Crystal, Symmetry, Case, Theory, Remark, Result
aluminium nitride, -, "calcium substituting for aluminum paired with hafnium substituting for aluminum, charge +1, spin 1/2, about C1 symmetry, nucleus: Ca with 5 N at 2.16 to 2.76 Å, part of the defect, 2.19 Å from the atom with the most spin", HSE06 hybrid DFT, "the sign means little, as η is near 1", quadrupole coupling constant e²qQ/h of ⁴³Ca 2.97 MHz; nuclear quadrupole coupling asymmetry η 0.97
α-aluminum(III) oxide, -, "carbon substituting for aluminum paired with calcium substituting for aluminum, charge +1, spin 1/2, about C1 symmetry, nucleus: Ca with 6 O at 2.08 to 2.34 Å, part of the defect, 2.08 Å from the atom with the most spin", HSE06 hybrid DFT, "a lower, rearranged state exists", quadrupole coupling constant e²qQ/h of ⁴³Ca -4.98 MHz; nuclear quadrupole coupling asymmetry η 0.44; local spin population from Voronoi analysis 0.017 electrons; atomic s spin population ρs (PAW sphere) 0.005 electrons; p contribution to the site's PAW-sphere spin magnetisation 0.007 electrons; d-orbital spin population in the atom's PAW sphere 0.008 electrons
gallium mononitride, -, "calcium substituting for gallium paired with silicon substituting for gallium, charge +1, spin 1/2, about C1 symmetry, nucleus: Ca with 4 N at 2.20 to 2.26 Å, part of the defect, 2.26 Å from the atom with the most spin", r2SCAN on HSE06 geometries, -, quadrupole coupling constant e²qQ/h of ⁴³Ca -2.09 MHz; local spin population from Voronoi analysis 0.038 electrons
monoclinic zirconium(IV) oxide, "P2₁/c, monoclinic", "calcium substituting for zirconium, charge -1, spin 1/2, about C1 symmetry, nucleus: Ca with 7 O at 2.21 to 2.42 Å, part of the defect, 2.28 Å from the atom with the most spin", PBEsol on HSE06 geometries, this charge is never the stable one, quadrupole coupling constant e²qQ/h of ⁴³Ca -1.33 MHz; local spin population from Voronoi analysis -0.003 electrons